cubic Ti2RuCu intermetallic (No. 225) / WC / computed electronic band gap: 0.00 eV
tetragonal MgCdGe2P4 (No. 82) / r2SCAN+SOC / computed smallest valence-to-conduction band gap at the same k-point: 1.790 eV
rhombohedral Ca2Rh3Zn intermetallic (No. 166) / PBEsol / compression modulus: 118 GPa
rhombohedral Pb8Si7C (No. 160) / HISS / computed electronic band gap: 0.00 eV
tetragonal Ti2Mo intermetallic (No. 139) / r2SCAN (remark: without LO-TO splitting) / ω_max(Γ): 277 cm-1
tetragonal silver indium telluride AgInTe2 (No. 115) / HSE06 / computed smallest valence-to-conduction band gap at the same k-point: 0.660 eV [measured: AgInTe2 (I-42d): smallest direct gap = 1.12 eV (300 K, absorption)]
tetragonal barium gallium aluminum sulfide BaGaAlS4 (No. 125) / HSE06 / computed smallest valence-to-conduction band gap at the same k-point: 4.169 eV / harmonic mean of the directional hole effective masses: 0.737 mₑ
scheelite SrWO4 (I41/a) / HSE06+BSE / binding energy of the lowest zero-momentum exciton: 1.814 eV / lowest optically allowed excitonic transition energy: 4.601 eV / n(589 nm) with excitonic effects: 1.948 [measured: refractive index = 1.8618 (at 589 nm, in the basal plane)]
orthorhombic CdHg4Se3Te2 (No. 44), (001) biaxial strain, ε = +1.6% / PBEsol / strain-induced change in total energy: 1.786 meV/atom / mean biaxial stress (tension positive): 0.585 GPa
tetragonal yttrium indium arsenide YIn4As5 (No. 119) / r2SCAN+D3(BJ)-ATM / volume: 29.2 Å³ per atom
trigonal sodium zirconium fluoride Na2ZrF6 (No. 162) / vdW-DF3-opt2 (remark: doubtful) / harmonic mean of the directional hole effective masses: 8.397 mₑ
Nb2Pd3 (Immm) / MACE-MPA-0 (machine-learned potential) / softest optical mode frequency at q = 0 (negative if unstable): 69.40 cm-1